Formula  Space group  Method  Enthalpy of formation [eV per atom]
Al<sub>3</sub>GaGe<sub>4</sub>Se<sub>4</sub>  Pm, no. 6  rVV10  -0.46